DFT results

amorphous 1:3:2 indium-gallium-zinc oxide, O atom (bonded to 1 In, 1 Ga and 1 Zn; 3.60 Å from the defect) at interstitial H (charge +1; as a hydroxyl; nearest metals Zn at 2.3 Å, In at 2.6 Å, Ga at 2.8 Å, Zn at 2.9 Å and Ga at 2.9 Å) / r2SCAN (remark: such values missed their lab check; a learned potential made the glass; includes a lasting rearrangement of the glass) / quadrupole coupling C_Q of ¹⁷O 5.14 MHz / field-gradient asymmetry η 0.46